An In atom (bonded to 6 O at 2.08 to 2.33 Å) in In-Zn-O in the amorphous phase (In:Zn at. ratio 5:1) (pristine structure from quench run 4) was studied in DFT (r2SCAN) (remark: such values missed their lab check, which had only other elements; a learned potential made the glass; the sign means little, as η is near 1), where its quadrupole coupling C_Q of ¹¹⁵In equals -242 MHz and its field-gradient asymmetry η equals 0.94.
The oxygen-sulfur pair (Oᵢ–S_O) in alpha-quartz silicon(IV) oxide (space group P3₂21) (charge +1, spin 1/2, about C1 symmetry, nucleus: O with 1 S at 1.57 Å and 1 Si at 1.69 Å, 1.57 Å from the atom with the most spin) was studied in r2SCAN on HSE06 geometries, where its quadrupole coupling eQVzz/h of ¹⁷O equals -8.35 MHz and its net spin on the atom (in its Voronoi cell) equals 0.214 electrons.
A Ga atom (bonded to 4 O; 3.94 Å from the defect) at interstitial H (charge -1; as a hydroxyl; nearest metals Ga at 2.5 Å, Zn at 2.5 Å, Zn at 2.5 Å, Zn at 2.6 Å and Ga at 2.7 Å) in Ga-Zn-O in the amorphous phase (Ga:Zn at. ratio 2:1) was studied in HSE06 on r2SCAN geometries (remark: such values missed their lab check; a learned potential made the glass; metals trap two of the electrons; includes a lasting rearrangement of the glass), where its quadrupole coupling C_Q of ⁷¹Ga equals -23.4 MHz.
Pb replacing Cu at the Σ5 [001](210) symmetrical tilt boundary of fcc Cu (GB coverage: 1 Pb/(0.14 nm²), loading: tension along the GB normal, T: 0 K, lateral lattice: fixed, bicrystal: 30 sites, min. width: 3.6 Å, GB spacing: 12 Å, strain reference: clean bicrystal length) was studied in DFT (r2SCAN) (remark: not fully relaxed), where its radius of the largest void, to the nearest nucleus (at 27% strain) equals 3.1 Å and its largest lateral slip between neighbouring atoms (at 27% strain) equals 2.5 Å.